First-principles data

crystal & case & theory & remark & ΔE w.r.t. AbA Ba stacking [meV per unit cell] & vertical separation between the closest atomic planes of neighboring layers [Å] & electrostatic potential jump from the vacuum below to the vacuum above [mV] & interlayer shear mode of rigid layers [1/cm] & rigid-layer LBM frequency [1/cm] & transferred electron density Δn (bottom layer → top layer) [×10¹² cm⁻²] \\
\hline
a bilayer of boron phosphide on WSSe (S-W-Se from the bottom) in AbA Cb stacking & sites lettered from the bottom, anions in capitals, strained to a common lattice & r²SCAN+rVV10 & not checked against measurements & -20.82 & 3.495 & 849.8 & 25.5 & 52.7 & -5.74 \\